Q: What does PBEsol+D3 give for Na₂BrI in R3̄m, No. 166?
A: The shear modulus (Hill average) is 11.86 GPa, the Young's modulus (Hill average) is 30.13 GPa, the energy relative to the Imma structure is -5.82 meV/atom, the Poisson's ratio (Hill average) is 0.271 and the longitudinal speed of sound in a polycrystal is 3.192 km/s.

Task: estimate the DFT (r2SCAN) result for Mg₂Cd₃S₅ in I4̄m2, No. 119.
Answer: bulk modulus 60 GPa

Task: estimate the DFT (r2SCAN) result for BeHg3TeS3 in Amm2.
Answer: onset of strong absorption (10 per μm) 2.053 eV, reflectance at 589 nm 28.66 %, refractive index at 589 nm 3.214, extinction coefficient at 589 nm 0.512, refractive index at 193 nm 2.102 and extinction coefficient at 193 nm 1.516

Task: estimate the DFT (PBEsol) result for TiNbC in P3̄m1, No. 164 (P-3m1 order with 25% unlike pairs).
Answer: density of states within about 0.4 eV of the Fermi level 0.768 states/eV per atom and energy relative to the P-3m1 order with 12% unlike pairs 23.59 meV/atom

Task: estimate the DD-RSH-CAM result for GaVO4 in Cmcm (+1.5% uniaxial strain along [100]).
Answer: computed band gap 6.27 eV

Task: estimate the MACE-MPA-0 (machine-learned potential) result for RbCs₅As₂ in P3m1, No. 156.
Answer: volume 48.7 Å³/atom

Q: What does PET-MAD-S 1.6 (machine-learned potential) give for TaRuAl in Amm2, No. 38?
A: The energy of formation is -0.40 eV/atom.

Task: estimate the SevenNet-l3i5 (machine-learned potential) result for Ga₄P₂AsSb in P3m1, No. 156 (+3% biaxial strain in the (0001) plane, other dimensions held).
Answer: energy relative to the unstrained cell 17.21 meV/atom and mean in-plane stress, positive in tension 3.618 GPa

Task: estimate the DFT-LDA result for AuPb4P2 in C2/m.
Answer: density of states within about 0.2 eV of the Fermi level 0.348 states/eV per atom

Task: estimate the r²SCAN+rVV10 result for a 2D sheet of TaSSe (remark: doubtful).
Answer: work function 5.88 eV

Q: What does PET-OMat-S+D3(BJ) (machine-learned potential) give for W₂Mo₂S₅Te₃ in P3m1, No. 156?
A: The energy of formation is -0.64 eV/atom.

Q: What does DFT (PBEsol) give for Fe₆BN₂ in P3̄1m, No. 162 (at 15 GPa)?
A: The density of states within about 0.2 eV of the Fermi level is 1.076 states/eV per atom, the spin polarisation near the Fermi level is -48.30 % and the largest spin moment on one atom is 1.401 μB.

Q: What does MACE-MPA-0 (machine-learned potential) give for Sc2TiSbO6 in R3 (remark: without LO-TO splitting)?
A: The top optical phonon is 569 cm-1.

Task: estimate the PET-OMAD-S (machine-learned potential) result for theta-Al₂Cu in I4/mcm, No. 140.
Answer: energy of formation -0.17 eV/atom
In experiments on Al2Cu (I4/mcm), the formation enthalpy is -9.75 kcal/mol (298 K).

Task: estimate the PET-OMAD-S (machine-learned potential) result for Li3PSSe3 in Cm.
Answer: energy of formation -0.80 eV/atom

Q: What does DFT (r2SCAN) give for V₃Se₄ in P1̄, No. 2 (+1.5% uniaxial strain along [100])?
A: The density of states within about 0.4 eV of the Fermi level is 0.467 states/eV per atom and the largest spin moment on one atom is 2.009 μB.

Task: estimate the DFT (r2SCAN) result for Ba₄CuAgAu₂O₈ in I4/mmm, No. 139 (at 7.5 GPa).
Answer: lattice constant a 5.421 Å, lattice constant c 17.60 Å, density 7.979 g/cm³, mean distance to the nearest neighbour 2.122 Å, shortest distance from Au to its first shell of neighbours 1.964 Å and longest distance from Au to its first shell of neighbours 1.966 Å

Q: What does DFT (r2SCAN) give for SrIr₃Ga₂ in P6/mmm, No. 191?
A: The lattice constant a is 5.612 Å, the lattice constant c is 3.906 Å, the density is 12.53 g/cm³ and the mean distance to the nearest neighbour is 2.655 Å.

Task: estimate the DFT (r2SCAN) result for Li₃Ga in Fm3̄m, No. 225 (remark: doubtful).
Answer: volume 15.7 Å³/atom

Q: What does DFT (PBEsol) give for Cu₃ZnAl₂ in Immm, No. 71?
A: The volume is 12.7 Å³/atom.

Q: What does hybrid DFT (HSE06) give for Pt₃AgCu₄ in Pmm2, No. 25?
A: The computed band gap is 0.00 eV.

Task: estimate the DFT (PBEsol) result for Cs₆O₂ClBr in Cmmm, No. 65 (on the lattice of Rb6O2ClBr).
Answer: mean distance to the nearest neighbour 2.881 Å and mean distance from the Cs site to its 2 nearest neighbours 2.765 Å

Q: What does TM give for CoAg₆Al in P4/mmm, No. 123 (+2.25% biaxial strain in the (001) plane)?
A: The density of states within about 0.4 eV of the Fermi level is 0.398 states/eV per atom and the largest spin moment on one atom is 1.854 μB.

Q: What does DFT (r2SCAN) give for Sr₃Ga₂Cu₂O₅Se₂ in I4/mmm, No. 139 (+0.5% uniaxial strain along [100])?
A: The volume is 15.0 Å³/atom.